DFT results

Q: What does transition-state theory on HSE06-D3(BJ)//r2SCAN+rVV10 give for HfCl4 adsorbed on a full inhibitor layer of octylphosphonic acid (bound by OctPO3H2 + OH* → PC8H17O3* + H* + H2O; 5.0 per nm²) on amorphous HfO2 surface bearing 6.7 OH groups per nm² (1.19 nm² cell, gas at 10 Pa) (remark: not checked against measurements; one patch of a glass that a learned potential made; the reference layer relaxed to a lower form; with estimated vibrations)?
A: The log10 of the equilibrium fractional coverage by the intact molecule, ignoring reactions (250 °C) is -9.4.

Task: estimate the transition-state theory on rev-vdW-DF2//r2SCAN+rVV10 result for the reaction [C5H7O2]* + HfCl4 → Cl* + [C5H7O2]HfCl3* at a full inhibitor layer of acetylacetone (enol) (bound by Hacac → C5H7O2* + ½ H2; 3.4 per nm²), less one molecule per cell, on bare TiN(100) slab (1.78 nm² cell, gas at 10 Pa) (remark: not checked against measurements; from a constrained structure, not a true saddle; the top may be a constrained point on the way into the layer; with estimated vibrations).
Answer: log10 of the rate constant of the reaction from the adsorbed state in s⁻¹ (250 °C) 12.3

Task: estimate the ωB97M-V//r2SCAN+rVV10 result for the reaction C2H3O2* + HCl → AcOH + Cl* at a full inhibitor layer of acetic acid (bound by AcOH + OH* → C2H3O2* + H2O; 0.7 per nm²) on methylated amorphous SiO2 with 2.8 Si-CH3/nm² and 1.4 OH/nm² (model of SiOCH) (1.45 nm² cell) (remark: r2SCAN+rVV10 missed its lab check on layers' densities and losses; a higher saddle may lie on the way; one patch of a glass that a learned potential made; the saddle covers only part of the step; the slab may have a lower form).
Answer: activation barrier (from the adsorbed state) 0.72 eV and transition-state energy (relative to the separated reactants) 0.36 eV

Q: What does transition-state theory on r2SCAN+rVV10 give for tetrakis(ethylmethylamido)hafnium adsorbed on a full inhibitor layer of aniline (bound by aniline → C6H6N* + ½ H2; 2.7 per nm²) on clean (110) surface of tungsten (1.48 nm² cell) (remark: not checked against measurements; with estimated vibrations)?
A: The Arrhenius activation energy of molecular desorption (250 °C) is 0.92 eV, the log10 of the prefactor of molecular desorption in s⁻¹ (250 °C) is 20.4, the log10 of the rate constant of molecular desorption in s⁻¹ (150 °C) is 9.4, the log10 of the rate constant of molecular desorption in s⁻¹ (250 °C) is 11.6 and the log10 of the rate constant of molecular desorption in s⁻¹ (350 °C) is 13.0.

Task: estimate the r2SCAN+rVV10 result for MoO2Cl2 adsorbed on a full inhibitor layer of aniline (bound by aniline → C6H6N* + ½ H2; 3.3 per nm²) on bare Ru(10-10) (0.92 nm² cell) (remark: r2SCAN+rVV10's magnetism here may be an artefact; the inhibitors move aside, over an unknown barrier).
Answer: shortest distance from the molecule's O to the surface's Ru 1.98 Å, shortest distance from the molecule's Mo to the surface's Ru 2.67 Å, shortest distance from the molecule's Mo to an inhibitor's N 2.04 Å, height of the precursor's Mo above the undisturbed layer's top heavy atom -2.9 Å and net Bader charge of the adsorbed molecule -1.22 e